| Compound | Space group | System | Functional | Remark | Work function Φ [eV] |
|---|---|---|---|---|---|
| Zr3TiS8 | - | As substituting for S (next to 1 Ti and 2 Zr) in a sheet, 1 in 24 | BEEF-vdW | - | 6.52 |
| monoclinic WSi3C4 | Cm | (010) surface, film 7.7 angstroms in thickness | HSE06 | doubtful: this k-mesh is coarse for a metal | 4.65 |
| tetragonal TaTi2Ge | P4/mmm | (110) surface, film 7.0 angstroms in thickness | PBEsol | - | 4.51 |
| hexagonal AlTaZrC | P63mc | (10-10) surface, film 8.2 angstroms in thickness | HSE06 | - | 4.00 |
| Ti6CSb2 | Fm-3m | (111) surface, 9.6 Å film | HSE06 | - | 4.02 |
| FePt | C2/m | (100) surface, 13.0 Å film | vdW-DF2 | - | 5.02 |
| orthorhombic Pd4Pt5 | Immm | (010) surface, film 4.1 angstroms in thickness | PBEsol | - | 5.21 |
| Cu2HgSiS4 | I-42m | (100) surface, 10.8 Å film | r2SCAN | - | 6.29 |
| orthorhombic VCdO3 | Pnma | (100) surface, film 7.1 angstroms in thickness | PBEsol | - | 3.51 |
| monoclinic In2Te | C2/m | (001) surface, film 12.4 angstroms in thickness | r2SCAN | doubtful | 4.32 |
| Pd3Ag8 | C2/m | (100) surface, 8.6 Å film | PBEsol | - | 4.51 |
| orthorhombic Nb5Te | Cmmm | (010) surface, film 13.7 angstroms in thickness | PBEsol | - | 4.92 |
| orthorhombic Ti5C4O | Immm | (001) surface, film 22.8 angstroms in thickness | LDA | - | 3.80 |
| Mg2YAu | Cmcm | (100) surface, 10.9 Å film | HSE06 | - | 3.54 |
| tetragonal Ga4PtIr3 | P4/mmm | (110) surface, film 10.3 angstroms in thickness | HISS | - | 5.16 |
| tetragonal Zn4PtY5 | P4/mmm | (101) surface, film 13.8 angstroms in thickness | HSEsol | - | 3.45 |
| PdIrHf2 | - | thin (001)-oriented layer, thickness ≈ 9 Å, indices referred to the ordered cell, Co substituted for the outermost Ir | HISS | - | 3.87 |
| hexagonal Pd2YSi | P63/mmc | (10-10) surface, film 11.0 angstroms in thickness | r2SCAN+rVV10 | - | 3.49 |
| NbRh | P21/m | (010) surface, 6.8 Å film | r2SCAN | - | 4.55 |
| monoclinic Sr6GeN2 | C2/m | (010) surface, film 10.5 angstroms in thickness | r2SCAN+D3(BJ) | - | 2.55 |
| Ni2Cu | I41/amd | (001) surface, 5.2 Å film | HISS | doubtful | 4.16 |
| hexagonal PtSrSb | P-6m2 | (11-20) surface, film 9.0 angstroms in thickness | r2SCAN | - | 3.82 |
| FeCo8 | I4/mmm | (100) surface, 7.4 Å film | r2SCAN | - | 4.44 |
| tetragonal Au4ScCa | P4/mmm | (110) surface, film 10.1 angstroms in thickness | r2SCAN+rVV10+SOC | - | 3.79 |
| orthorhombic Al2AgMgSr | Imm2 | (010) surface, film 6.8 angstroms in thickness | r2SCAN | - | 3.53 |
| Ag2RuSc3 | - | thin (110)-oriented layer, thickness ≈ 9 Å, indices referred to the ordered cell, Cd substituted for the outermost Ag | PBEsol | - | 3.98 |
| orthorhombic Al2AgSrSi | Imm2 | (010) surface, film 8.8 angstroms in thickness | HSE06 | - | 3.66 |
| cubic Sn2Rh | Fm-3m | (311) surface, film 11.4 angstroms in thickness | HSE06 | doubtful | 4.64 |
| tetragonal PtCo2Ir | P4/nmm | (100) surface, film 7.4 angstroms in thickness | r2SCAN | doubtful | 5.00 |
| ScHfCo2 | P4/mmm | (110) surface, 4.4 Å film | HSE06 | doubtful | 4.03 |
| RuRh2Co2Al5 | Cm | (010) surface, 6.2 Å film | r2SCAN+rVV10 | - | 4.84 |
| tetragonal Cu4Pd4Pt | I4/mmm | (100) surface, film 8.0 angstroms in thickness | r2SCAN+SOC | - | 4.81 |